First-principles data

- TaNbRuCu (P2/m, No. 10): DFT-PBEsol average volume per atom 15 Å³ per atom
- Hf2S (P63/mmc, No. 194), -1.5% (0001) biaxial strain: DFT-HSE06 average volume per atom 19 Å³ per atom
- D022 VAl3 (I4/mmm), -0.5% biaxial strain in the (110) plane: AM05 average volume per atom 14 Å³ per atom
- SrMgAg2Zn2 (P-3m1): PET-OMat-S (machine-learned potential) average volume per atom 22 Å³ per atom
- TaVNi2Al2 (P-4m2, No. 115): vdW-DF3-opt2 average volume per atom 15 Å³ per atom
- Pd6CuAu2Zn3 (Cmmm, No. 65): DFT-PBEsol average volume per atom 14 Å³ per atom
- MgSc2Ti (P4/mmm, No. 123): SCAN average volume per atom 22 Å³ per atom
- ScZrSnC (P63mc, No. 186): TPSS average volume per atom 18 Å³ per atom